First-principles data

Formula, Symmetry, Case, Functional, Remark, Result
hexagonal Co5Cu, P-62m, -, EAM (force field), without LO-TO splitting, highest Γ-point phonon frequency 314 1/cm
NbNi6Ga, P4/mmm, -, MACE-MPA-0 (machine-learned potential), -, formation energy per atom -0.32 eV per atom
cubic Pt4Mg3YSb4, P-43m, -, r²SCAN, -, shear modulus (VRH average) 40.63 GPa; aggregate Young's modulus Y (VRH) 107.9 GPa; Γ-point frequency of the computational cell's topmost phonon branch 240.3 1/cm; Poisson's ratio (Voigt–Reuss–Hill average) 0.328; polycrystalline longitudinal sound velocity 4.168 km s⁻¹; polycrystalline shear wave velocity 2.107 km s⁻¹
tetragonal Al2Sr3O6, I4/mmm, -0.8% biaxial strain in the (001) plane, r²SCAN, -, strain energy 1.866 meV per atom; average in-plane stress (tensile positive) -2.701 GPa
Ag3As11, Cm, "+2% biaxial strain in the (001) plane, other dimensions held", HSE06, -, minimum optical phonon frequency ω_min at the Γ point (imaginary modes negative) 36.52 1/cm
monoclinic Ga2Ni2LaMg, C2/m, -, r2SCAN+rVV10, -, density of states within about 0.4 eV of the Fermi energy 0.574 states/eV per atom
rhombohedral Ga5In3P2As6, R3m, at 3 GPa, r2SCAN+D4, -, V/N 23.0 Å^3/atom
orthorhombic SnNi2Co2Y, Cmmm, -, HSE06, -, formation energy per atom -0.37 eV per atom
rhombohedral Bi2Na3Rb2Cs, R-3m, -, MACE-MPA-0 (machine-learned potential), -, c44 7.50 GPa; Poisson's ratio (Voigt–Reuss–Hill average) 0.310; polycrystalline longitudinal sound velocity 2.318 km s⁻¹; polycrystalline shear wave velocity 1.215 km s⁻¹; elastic Debye temperature θ_D 112.6 K
CsRb2I3, P-3m1, -, TM, -, formation energy per atom -1.72 eV per atom
trigonal Bi2FeBa3O9, P-3m1, -, PBEsol, -, density of states within about 0.4 eV of the Fermi energy 0.192 states/eV per atom; spin polarization near the Fermi level -41.73 %; shear modulus (VRH average) 62.40 GPa; aggregate Young's modulus Y (VRH) 160.8 GPa; c11 208.1 GPa; c12 90.34 GPa
cubic Cu3Nb, Pm-3m, -, r²SCAN, without LO-TO splitting, highest Γ-point phonon frequency 193 1/cm
orthorhombic SrAu2GeSn, Imm2, -, r2SCAN+rVV10, -, formation energy per atom -0.52 eV per atom
Li3InAl2S6, I-4, on the lattice of Li3InAl2Se6, HSE06, -, calculated band gap 3.81 eV
monoclinic Nb2Ba2O7, C2/m, -, evGW0@r2SCAN, -, calculated band gap 5.96 eV
tetragonal FeRb2Br4, I4/mmm, -, r²SCAN, not the ground state, net spin moment 0.57 μB/atom
tetragonal SnZn2O4, I-42d, -, DD-RSH-CAM+SOC, -, calculated band gap 4.21 eV
monoclinic Pb4S3Te, C2/m, -, r²SCAN, -, calculated band gap 0.82 eV
orthorhombic Ni6CuNb, Cmmm, -2% biaxial strain in the (001) plane, r2SCAN+SOC, -, V/N 11.2 Å^3/atom
cubic CdRu2V, Fm-3m, at 10 GPa, SCAN+rVV10, -, V/N 14.0 Å^3/atom
tetragonal In2ZnSc, P4/mmm, -, WC, -, minimum optical phonon frequency ω_min at the Γ point (imaginary modes negative) 92.50 1/cm
orthorhombic NiGe, -, +1% uniaxial strain along [001], r²SCAN, -, minimum optical phonon frequency ω_min at the Γ point (imaginary modes negative) 104.6 1/cm
orthorhombic PtZr2Si2, Immm, -, PET-OMat-S (machine-learned potential), -, V/N 17.1 Å^3/atom
tetragonal Ga2Mg4BaSi, P4/mmm, -, HSE12, -, calculated band gap 0.00 eV